Crystal  Space group  Case  Functional  Result
zinc-blende BeS  -  -  PBEsol, with HSE06's band energies  ambipolar carrier mobility 226 cm²/(V s)
β-TiAl₂O₅  Cmcm, no. 63  -  MPB, on r²SCAN with the gap of HSE06  lower wavelength bound of a waveguide's anomalous-dispersion regime 646 nm
tantalum niobium oxide TaNbO₅  Pnma, no. 62  -  Boltzmann equation in the hybrid HSE06  mode-averaged relative phonon linewidth ⟨Γ/ω⟩ (HSE06 + BTE, 300 K) 9.27 %
Zn₄TeS₃(100)  P4̄3m, no. 215  -  r²SCAN  surface energy 0.57 J/m²
intermetallic LaYPd₄  Cmcm, no. 63  -  r²SCAN  formation energy -0.86 eV per atom
Cu2CdSiSe2S2  C2  -  perturbation theory (r²SCAN)  ε_inf specified in the AMSET settings 7.6
O3-type CrKO₂  -  -  r²SCAN+U  highest magnetic moment on any atom 2.49 μ_B; net magnetization 0.00 T; ferromagnetic stabilization energy relative to the lowest competing magnetic order -2 meV per magnetic atom
potassium yttrium telluride KYTe₂  R3̄m, no. 166  (0001)-oriented surface  r²SCAN  surface energy 0.42 J/m²
copper zinc indium sulfide Cu₂ZnIn₂S₅  Cm, no. 8  -  r²SCAN  crystal density 4.63 g/cc; energy above the lowest-energy combination of other phases 12 meV atom⁻¹; crystal binding energy relative to isolated atoms 3.57 eV per atom
gallium aluminum antimonide GaAlSb₂  R3m, no. 160  -  AMSET without the carriers' screening of phonons (r²SCAN's bands fitted to HSE06's, with spin-orbit coupling)  hole mobility at 600 K (AMSET) 274 cm²/(V s); AMSET power factor S²σ at optimal hole doping at 600 K 42.2 μW/(cm K²); p-type Seebeck coefficient S (10¹⁹ cm⁻³, 600 K, AMSET) 326 μV K⁻¹; p-type zT_max at 600 K for an assumed κ_lat 1.33; AMSET-calculated p-type mobility at 600 K along the axis with the second-highest mobility 282 cm²/(V s); inverse hole lifetime due to polar phonons in the impurity-free crystal at 600 K 14.2 per ps
tungsten aluminum silicide W₂AlSi₃  C2, no. 5  -  r²SCAN  calculated energy band gap 0.00 eV
strontium rhodium oxide Sr₃Rh₂O₇  I4/mmm, no. 139  -  r²SCAN  shear modulus 69 GPa; modulus of elasticity 180 GPa
Gd3InO6  Ia-3  (111) surface  r²SCAN  ionization potential 5.58 eV
intermetallic ScPtGa  Pnma, no. 62  -  r²SCAN, with independent particles  imaginary refractive index k of the film at 365 nm 2.38; real part of the film's complex refractive index at 365 nm 2.70
GaAg₂BSe₄(102)  I4̄, no. 82  -  r²SCAN  surface energy 0.33 J/m²
Ag2SiTe2Se  Cmc21  temperature: 300, bands: hse06, carriers: holes, doping: 19  r²SCAN's bands fitted to HSE06's (with spin-orbit coupling)  HSE06 band gap of the underlying bands, including spin–orbit coupling 1.03 eV